Compound & Space group & Functional & Result \\
\hline
Cu$_{2}$Sc$_{2}$O$_{5}$ & Pna2$_{1}$ & r2SCAN+U+rVV10 & modulus of elasticity in shear 69 GPa; elastic modulus (E) 181 GPa \\
Ti2MnCu2Hg2 & I4/mmm & DFT (r2SCAN) & volume per atom 15.5 A^3/atom \\